Simulation summary

At the PET-MAD-S 1.6 (machine-learned potential) level, MgCd$_{3}$S$_{4}$ in P$\bar{4}$3m, No. 215 shows a volume of 24.6 Å3/atom.
At the PET-OMAD-S (machine-learned potential) level, Ga$_{3}$BP$_{4}$ in Cm, No. 8 shows a volume of 17.7 Å3/atom.
According to DFT (PBEsol), CsCuSe in Cmcm, No. 63 (under uniaxial strain of +1.2% in the [100] direction) has a calculated smallest valence-to-conduction band gap at the same k-point of 1.474 eV.
At the MEAM (force field) level, fluorite-type PtAl2 in Fm-3m shows a min. optical phonon freq. at Γ (imag. as negative) of 346.8 cm⁻¹.
At the SOGGA11 level, LuAu$_{4}$In in Cmmm, No. 65 shows a volume of 19.6 Å3/atom.
At the DFT (PBEsol) level, Nb$_{5}$Fe in P4/mmm, No. 123 shows a compression modulus of 191 GPa.
At the DFT (PBEsol) level, Ga$_{4}$AlSb$_{3}$As$_{2}$ in Imm2, No. 44 (remark: without LO-TO splitting) shows a top zone-centre optical mode of 319 cm⁻¹.
According to DFT (PBEsol), Li$_{2}$Al in Cmmm, No. 65 has a min. optical phonon freq. at Γ (imag. as negative) of 103.1 cm⁻¹.
At the HISS level, MgCu2SiSeTe3 in Cm shows a volume of 26.3 Å3/atom.
According to r2SCAN meta-GGA, PdGeS$_{4}$ in P2/m, No. 10 has a calculated smallest valence-to-conduction band gap at the same k-point of 0.941 eV.
At the PBE0 level, K2SeCl4 in I4/mmm (remark: without LO-TO splitting) shows a top zone-centre optical mode of 271 cm⁻¹.
At the DFT (PBEsol) level, BeZn$_{3}$S$_{4}$ in P$\bar{4}$3m, No. 215 shows a volume of 17.8 Å3/atom.
At the r2SCAN meta-GGA level, BaBeSbH in P3m1, No. 156 (keeping the SrBeSbH lattice) (remark: without LO-TO splitting) shows a top zone-centre optical mode of 1575 cm⁻¹.
Experiment gives unstrained CdSe (P63mc) a band gap of 1.7 eV (300 K). According to WC, cadmoselite (cadmium(II) selenide) (under uniaxial strain of -1.5% in the [11$\bar{2}$0] direction) has a calculated electronic band gap of 0.59 eV.
At the HSE06 hybrid DFT level, In$_{3}$Ga$_{4}$P$_{6}$As in R3m, No. 160 (under biaxial strain of +1.5% in the (0001) plane) shows a calculated smallest valence-to-conduction band gap at the same k-point of 1.383 eV, a strain energy E$_{s}$ of 5.217 meV per atom and an avg. in-plane stress (+ = tension) of 2.366 GPa.
According to revTPSS, MgTi$_{2}$Pt$_{2}$ in Immm, No. 71 has a DOS near E$_{F}$ (about ±0.2 eV) of 0.873 states/eV per atom, a spin polarization ratio near the Fermi energy of 34.94 % and a largest on-site spin moment of 0.359 μB.
According to PET-OMat-S (machine-learned potential), Y$_{6}$Zn$_{3}$AlGa$_{2}$ in Immm, No. 71 (under uniaxial strain of +3.6% in the [001] direction) has a min. optical phonon freq. at Γ (imag. as negative) of 57.77 cm⁻¹.
According to WC, AgNa2LaI6 in R3 has a volume of 37.9 Å3/atom.
At the OFR2 level, ZrAuCu4 in F-43m shows a calculated electronic band gap of 0.00 eV.
According to PET-MAD-S 1.6 (machine-learned potential), Pb$_{4}$SnTe$_{5}$ in C2/m, No. 12 has a polycrystalline shear modulus in the Voigt-Reuss-Hill approximation of 20.36 GPa, a modulus of elasticity (Hill average) of 51.94 GPa, an isotropic Poisson ratio (VRH) of 0.275, a longitudinal sound velocity v$_{l}$ (polycrystalline) of 2.939 km/s, an aggregate shear-wave velocity V$_{S}$ of 1.637 km/s and a θ$_{D}$ from elastic constants of 166.5 K.
At the DFT (PBEsol) level, Li$_{4}$BaSb$_{2}$ in R$\bar{3}$m, No. 166 shows a density of 4.045 g/cm³, a mean NN distance of 2.883 Å, a length of lattice vector a of 4.729 Å, a c of 25.98 Å and a mean distance d$_{avg}$ of the 7 nearest atoms from the Sb site of 2.870 Å.
At the HSE06 hybrid DFT level, strontium aluminum niobate in Fm$\bar{3}$m, No. 225 (under biaxial strain of +0.5% in the (110) plane) shows a calculated smallest valence-to-conduction band gap at the same k-point of 4.467 eV.
According to HISS+SOC, W$_{3}$MoN$_{4}$ in P$\bar{6}$m2, No. 187 has a DOS near E$_{F}$ (about ±0.2 eV) of 0.384 states/eV per atom.
At the r2SCAN meta-GGA level, SrAsH in P2$_{1}$/m, No. 11 (remark: without LO-TO splitting) shows a top zone-centre optical mode of 1997 cm⁻¹.
At the r2SCAN+D3(BJ)-ATM level, barium hexafluorostannate in R$\bar{3}$m, No. 166 shows a volume of 15.0 Å3/atom.
At the r2SCAN meta-GGA level, ScZr2Al in I4/mmm shows a length of lattice vector a of 4.320 Å, a c of 9.049 Å, a density of 5.003 g/cm³ and a mean NN distance of 3.055 Å.
According to DFT (PBEsol), Be4SO3 in Amm2 (+1% biaxial strain in the (001) plane) has a strain energy E$_{s}$ of 1.763 meV per atom and an avg. in-plane stress (+ = tension) of 3.154 GPa.
At the PET-OMat-S (machine-learned potential) level, CaPd2SiAs in I4mm shows an elastic modulus C$_{44}$ of 38.07 GPa, an isotropic Poisson ratio (VRH) of 0.342, a longitudinal sound velocity v$_{l}$ (polycrystalline) of 4.707 km/s, an aggregate shear-wave velocity V$_{S}$ of 2.305 km/s and a θ$_{D}$ from elastic constants of 291.9 K.
At the HSE06 hybrid DFT level, D022-MgAl$_{3}$ in I4/mmm, No. 139 shows a calculated electronic band gap of 0.00 eV.
According to PET-OMAD-S+D3(BJ) (machine-learned potential), Ag$_{4}$TiTe$_{4}$ in I$\bar{4}$2m, No. 121 (under biaxial strain of -1.5% in the (110) plane) has a strain energy E$_{s}$ of 2.779 meV per atom and an avg. in-plane stress (+ = tension) of -1.135 GPa.
According to DFT (PBEsol), CdMn2NAs in Cmcm (remark: without LO-TO splitting) has a top zone-centre optical mode of 813 cm⁻¹.
According to DFT (PBEsol), TiNiSi$_{4}$ in R$\bar{3}$m, No. 166 has a volume of 14.4 Å3/atom.